DFT results

## a-HfO2 (6.7 OH/nm²), reaction C6H15OSi* + H* → C6H16OSi at a full inhibitor layer of butyl(dimethylamino)dimethylsilane (bound by SiMe2(nBu)(NMe2) + H* → SiC6H15* + C2H7N; 2.5 per nm²), 1.19 nm² cell
transition-state theory on ωB97M-V//r2SCAN+rVV10 results
remark: r2SCAN+rVV10 missed its lab check on layers' densities and losses; one patch of a glass that a learned potential made; other bonds change too
Ea for desorption of the gaseous product (Arrhenius, 250 °C): 1.51 eV
log10 k_des (k_des in s⁻¹) for the gaseous product at 250 °C: 5.7

## methylated amorphous SiO2 with 2.8 × 10¹⁴ Si-CH3/cm² and 1.4 × 10¹⁴ OH/cm² (SiOCH model), reaction Ru(dmbd)(CO)3 → Ru(dmbd)(CO)2* + CO (Ru(dmbd)(CO)3 = tricarbonyl(2,3-dimethylbutadiene)ruthenium), 1.45 nm² cell, gas at 10 Pa
transition-state theory on optB88-vdW//r2SCAN+rVV10 results
remark: not checked against measurements; one patch of a glass that a learned potential made; the slab may have a lower form
Ea for desorption of the gaseous product (Arrhenius, 250 °C): 0.35 eV
log10 k_des (k_des in s⁻¹) for the gaseous product at 250 °C: 12.1

## a-Al2O3 (7.2 OH/nm²), reaction O-H* + HfCp2Cl2 → O-Hf(C5H5)2Cl* + HCl (HfCp2Cl2 = dichlorobis(cyclopentadienyl)hafnium), 1.11 nm² cell, gas at 10 Pa
transition-state theory on optB88-vdW//r2SCAN+rVV10 results
remark: not checked against measurements; one patch of a glass that a learned potential made; the slab has a lower form; with estimated vibrations
Ea for desorption of the gaseous product (Arrhenius, 250 °C): 0.22 eV
log10 k_des (k_des in s⁻¹) for the gaseous product at 250 °C: 12.5

## amorphous Si3N4 surface with 4.3 NH2 nm⁻² and 4.3 NH nm⁻², reaction N-H* + Si(nPr)(OMe)3 → N-Si(nPr)(OMe)2* + MeOH (Si(nPr)(OMe)3 = trimethoxy(propyl)silane), 1.16 nm² cell, gas at 10 Pa
transition-state theory on r2SCAN+rVV10 results
remark: not checked against measurements; its edge-sharing tetrahedra may be unusually reactive; one patch of a glass that a learned potential made; the slab has a lower form
Ea for desorption of the gaseous product (Arrhenius, 250 °C): 0.42 eV
lg(A/s⁻¹), desorption of the gaseous product, T = 250 °C: 15.5
log10 k_des (k_des in s⁻¹) for the gaseous product at 250 °C: 11.4

## hydroxylated m-ZrO2(-111) with 4.5 bridging OH/nm², reaction O-H* + MoO2Cl2 → O-MoO2Cl* + HCl at a full inhibitor layer of trimethoxy(propyl)silane (bound by Si(nPr)(OMe)3 + H* → SiC5H13O2* + CH4O; 2.3 per nm²), less one molecule per cell,, 1.33 nm² cell, gas at 10 Pa
transition-state theory on optB88-vdW//r2SCAN+rVV10 results
remark: not checked against measurements; with estimated vibrations
Ea for desorption of the gaseous product (Arrhenius, 400 °C): 0.45 eV
log10 k_des (k_des in s⁻¹) for the gaseous product at 400 °C: 11.9

## a-TiO2 (4.1 OH/nm²), reaction O-H* + Ru(EtCp)2 → O-Ru(EtCp)* + EtCpH (Ru(EtCp)2 = bis(ethylcyclopentadienyl)ruthenium) at a full inhibitor layer of bis(dimethylamino)dimethylsilane (bound by SiMe2(NMe2)2 + H* → SiC4H12N* + C2H7N; 2.0 per nm²), less one molecule per cell,, 1.46 nm² cell, gas at 10 Pa
transition-state theory on optB88-vdW//r2SCAN+rVV10 results
remark: not checked against measurements; one patch of a glass that a learned potential made; with estimated vibrations
Ea for desorption of the gaseous product (Arrhenius, 250 °C): 1.53 eV
log10 k_des (k_des in s⁻¹) for the gaseous product at 250 °C: 3.5

## θ-TaN(0001), with a full layer of NH in the places of the next N, reaction N-H* + HfCl4 → N-HfCl3* + HCl, 0.89 nm² cell, gas at 10 Pa
transition-state theory on rev-vdW-DF2//r2SCAN+rVV10 results
remark: not checked against measurements; its electronic state is in doubt
Ea for desorption of the gaseous product (Arrhenius, 250 °C): 0.32 eV
log10 k_des (k_des in s⁻¹) for the gaseous product at 250 °C: 11.2

## TiN (100), bare, reaction [C6H5N]H* + Hf(NMe2)4 → [C6H5N]Hf(NMe2)3* + HNMe2 (Hf(NMe2)4 = tetrakis(dimethylamido)hafnium) at a full inhibitor layer of aniline (bound by aniline → C6H6N* + ½ H2; 4.5 per nm²), less one molecule per cell,, 1.78 nm² cell, gas at 10 Pa
transition-state theory on optB88-vdW//r2SCAN+rVV10 results
remark: not checked against measurements; with estimated vibrations
Ea for desorption of the gaseous product (Arrhenius, 250 °C): 0.67 eV
log10 k_des (k_des in s⁻¹) for the gaseous product at 250 °C: 12.4

## AlN(0001) with three NH2 and one NH3 per four surface Al atoms, reaction Ru(C6H6)(chd) → Ru(C6H6)* + chd (Ru(C6H6)(chd) = (benzene)(1,3-cyclohexadiene)ruthenium), 1.00 nm² cell, gas at 10 Pa
transition-state theory on rev-vdW-DF2//r2SCAN+rVV10 results
remark: not checked against measurements; the polar slab has an unscreened field
Ea for desorption of the gaseous product (Arrhenius, 250 °C): 0.48 eV
log10 k_des (k_des in s⁻¹) for the gaseous product at 250 °C: 11.7

## a-Ta2O5 (4.7 OH/nm²), reaction [C2H5O]* + HfCl4 → Cl* + [C2H5O]HfCl3 at a full inhibitor layer of ethanol (bound by EtOH + OH* → C2H5O* + H2O; 4.7 per nm²), 1.27 nm² cell, gas at 10 Pa
transition-state theory on r2SCAN+rVV10 results
remark: not checked against measurements; in the adsorbed product the ligand only bridges to the surface; one patch of a glass that a learned potential made; the slab has a lower form; with estimated vibrations
Ea for desorption of the gaseous product (Arrhenius, 250 °C): 1.24 eV
lg(A/s⁻¹), desorption of the gaseous product, T = 250 °C: 19.3
log10 k_des (k_des in s⁻¹) for the gaseous product at 250 °C: 7.3

## Cu2O(100) with 5.6 bridging OH per nm² (a model of copper's native oxide), reaction Ru(C6H6)(chd) → C12H13Ru* + H* (by C-H scission, and then H2O leaves to the gas, taking the surface's OH with it; Ru(C6H6)(chd) = (benzene)(1,3-cyclohexadiene)ruthenium), 1.43 nm² cell, gas at 10 Pa
transition-state theory on rev-vdW-DF2//r2SCAN+rVV10 results
remark: not checked against measurements
Ea for desorption of the gaseous product (Arrhenius, 250 °C): 0.51 eV
log10 k_des (k_des in s⁻¹) for the gaseous product at 250 °C: 10.7